* CoGaSn (Ima2): DFT-LDA (remark: doubtful: it includes the strain energy of another functional's geometry) ΔEf -0.13 eV atom⁻¹
* NiAl2O4 (I41/amd), Pb-for-Al substitution (Pb_Al), 1 in 8: r²SCAN (remark: doubtful: the run may have ended in a false, metastable or unconverged electronic or spin state) ΔE_sub 6.75 eV
* ordered Mg0.5Cd0.5S (100) surface (P-4m2), 14.2 Å film: HSE electron affinity (EA) 3.60 eV
* TiNbW4N6 (Pmm2), neutral W vacancy (V_W) (site 1 of 2), 48-atom cell: HSE DOS within ~0.4 eV of EF 0.240 states/eV per atom
* TeO3 (C2/m), freestanding sheet, 1 layer: optB88-vdW E_vac − E_VBM 9.43 eV
* VB3 (11-20) surface (R-3m), 7.3 Å film: r2SCAN+D3(BJ) work function φ 4.87 eV
* TaMo3Se4Te4 (P1): rMS-RPBEl DOS within ~0.4 eV of EF 0.336 states/eV per atom
* Y6SiTe3S2 (010) surface (C2/m), 12.2 Å film: HSE (remark: doubtful: it includes the strain energy of another functional's geometry) surface energy 0.85 J/m^2
* CsBiO2 (C2/c), neutral interstitial Cu atom (Cu_i), 32-atom cell, from the pure elements: GGA-PBEsol E_form 1.98 eV
* Co7Cu (Fm-3m), neutral Co-on-Cu antisite (Co_Cu), 32-atom cell, Cu-rich: r²SCAN E_form -0.74 eV
* wurtzite GaN, Bi-for-Ga substitution (Bi_Ga), 1 in 18: HSE calculated widest band gap in the vicinity of the Fermi level 1.729 eV, calculated occupied-unoccupied gap 1.729 eV [measured: undoped GaN (hexagonal, P63mc): band gap = 3.44 eV (298 K)]
* TiMo (010) surface (Pmmn), 4.7 Å film: HSE calculated VBM–CBM gap 0.00 eV